{"formula": "H-terminated Si(100)-(2×1) (one H per dimer atom)", "case": "band of the skeletal bend at C bonded to two C and O (mixed with the rock of CH3 bonded to C; antisymmetric Ir-O stretch of O bonded to C and Ir; the 2nd highest in wavenumber of 4 such; 6 modes per cell) at the reacting site after the step Si-H* + Ir(acac)3 → Si-Ir(acac)2* + Hacac, cell covering 1.2 square nanometres", "xc": "PBEsol", "remark": "the product may have lower forms", "intensity-weighted average harmonic wavenumber [1/cm]": 660}
{"formula": "α-cristobalite SiO2(101) with 4.9 single silanols per nm²", "case": "band of the rock of CH3 bonded to C (mixed with the antisymmetric Hf-O stretch of O bonded to C and Hf; the 4th highest in wavenumber of 5 such; one mode per cell) at the reacting site after the step O-H* + Hf(OiPr)4 → O-Hf(OiPr)3* + iPrOH, 1.6 nm² cell", "xc": "PBEsol", "remark": "such values missed their lab check in r2SCAN+rVV10; another conformer than in r2SCAN+rVV10; the product may have lower forms", "harm. freq. [1/cm]": 533}
{"formula": "wurtzite AlN", "case": "zirconium atom occupying an aluminum lattice site next to the nitrogen self-interstitial, charge -2, Cs symmetry, local vibrational mode: the 2nd highest of 3, mostly of atoms other than the defect's N", "xc": "HSE06 at r2SCAN's lattice", "harmonic vibrational frequency (72-site supercell, single k-point) [1/cm]": 1022}
{"formula": "hydroxylated monoclinic HfO2(-111), with 2.3 terminal OH and 2.3 bridging OH per nm²", "case": "band of the bend of CH bonded to two C and Ru (the 2nd highest in wavenumber of 6 such; one mode per cell) at the reacting site after the step O-H* + RuCp2 → O-Ru(C5H5)* + CpH, 1.3 nm² cell", "xc": "PBEsol", "remark": "such values missed their lab check in r2SCAN+rVV10; the product may have lower forms", "harm. freq. [1/cm]": 1223}
{"formula": "a-InGaZnO4 with 6.9 surface OH sites per nm²", "case": "gain peak (mostly the O-H stretch of hydrogen-bonded OH bonded to two Zn) in the infrared difference spectrum (after less before, reacting groups only, field normal to the surface, 20 cm-1 line width) of the step O-H* + WF6 → O-WF5* + HF, cell covering 1.2 square nanometres", "xc": "r2SCAN+rVV10", "remark": "such values missed their lab check in r2SCAN+rVV10; one small patch, and a learned potential made the glass; the product may have lower forms", "harm. freq. [1/cm]": 3700}
{"formula": "(0001)-oriented β-Si3N4 with 6.0 NH2 and 6.0 NH surface species per nm²", "case": "gain peak (mostly the Mo-N stretch of N bonded to Mo and Si) in the infrared difference spectrum (after less before, reacting groups only, field normal to the surface, 20 cm-1 line width) of the step N-MoF5* + N2H4 → N-MoF4(NHNH2)* + HF (earlier: MoF6 binds at N-H and loses F as HF; one surface proton had also moved), cell covering 1.5 square nanometres", "xc": "r2SCAN+rVV10", "remark": "such values missed their lab check in r2SCAN+rVV10; the product may have lower forms", "harm. freq. [1/cm]": 1091}
{"formula": "wurtzite GaN", "case": "phosphorus atom occupying a nitrogen lattice site next to a vacancy on the gallium sublattice, charge -3, Cs symmetry, local vibrational mode: the 2nd highest of 3, in a phonon gap", "xc": "r2SCAN", "remark": "its lab check passed, but had no case like this", "harm. freq. [1/cm]": 428}
{"formula": "OH/4H-SiC(0001) (1 ML, Si on-top sites)", "case": "band of the Si-O stretch of OH bonded to Si (the lower in wavenumber of 2 such; 10 modes per cell) at the reacting site before the step O-H* + HfCl4 → O-HfCl3* + HCl, cell covering 1.0 square nanometres", "xc": "r2SCAN+rVV10", "remark": "an idealized termination", "intensity-weighted average harmonic wavenumber [1/cm]": 853, "harmonic wavenumber after deuteration (H → D) [1/cm]": 853}
{"formula": "uncovered (111) face of aluminum", "case": "band of the symmetric N-C stretch of CH3 bonded to N (mixed with the rock of CH3 bonded to N; one mode per cell) at the reacting site after the step SiMe3(NMe2) → SiMe3* + NMe2*, cell covering 1.1 square nanometres", "xc": "rev-vdW-DF2", "remark": "such values missed their lab check in r2SCAN+rVV10; the product may have lower forms", "harm. freq. [1/cm]": 949}
{"formula": "uncovered (0001) face of ruthenium", "case": "band of the antisymmetric Ti-N stretch of N bonded to two C, Ru and Ti (mixed with the skeletal bend at N bonded to two C, Ru and Ti; one mode per cell) at the reacting site after the step Ti(NMe2)4 → Ti(NMe2)3* + NMe2*, cell covering 1.0 square nanometres", "xc": "r2SCAN+rVV10", "remark": "such values missed their lab check in r2SCAN+rVV10; the product may have lower forms", "harm. freq. [1/cm]": 541, "harmonic wavenumber after deuteration (H → D) [1/cm]": 486}
{"formula": "Si0.5Ge0.5(100)-(2×1), with one H on each dimer atom", "case": "band of the symmetric C-H stretch of CH2 bonded to C and N (one mode per cell) at the reacting site after the step Si-H* + Hf(NEtMe)4 → Si-Hf(NEtMe)3* + HNEtMe, 1.2 nm² cell", "xc": "rev-vdW-DF2", "remark": "one random arrangement of the alloy; the product may have lower forms", "harm. freq. [1/cm]": 2832}
{"formula": "H-terminated Ge(100)-(2×1) (one H per dimer atom)", "case": "band of the bend of GeH bonded to three Ge (2 modes per cell) at the reacting site before the step Ge-H* + Hf(NEtMe)4 → Ge-NEtMe* + HfH(NEtMe)3, cell covering 1.3 square nanometres", "xc": "rev-vdW-DF2", "intensity-weighted average harmonic wavenumber [1/cm]": 516}
{"formula": "ordered Hf0.5Zr0.5O2", "sg": "Pc", "case": "carbon atom occupying an oxygen lattice site next to a tantalum atom occupying a hafnium lattice site, polar orthorhombic phase, Hf and Zr in alternate (001) planes, charge +3, at a 3-fold site of O, C1 symmetry, local vibrational mode: the only one", "xc": "PBEsol at r2SCAN's lattice", "remark": "its lab check passed, but had no case like this", "harm. freq. [1/cm]": 956}
{"formula": "hydroxylated (0001) face of La2O3 in the hexagonal phase with an areal density of 10.0 OH per nm²", "case": "loss peak (mostly the O-H stretch of weakly hydrogen-bonded OH bonded to three La; the higher in wavenumber of 2 such) in the infrared difference spectrum (after less before, reacting groups only, field normal to the surface, 20 cm-1 line width) of the step O-H* + O-HfCl3* → (O)2HfCl2* + HCl (earlier: HfCl4 binds at O-H and loses Cl as HCl), cell covering 1.2 square nanometres", "xc": "r2SCAN+rVV10", "remark": "such values missed their lab check in r2SCAN+rVV10; one of several forms of this termination; the product may have lower forms", "harm. freq. [1/cm]": 3759}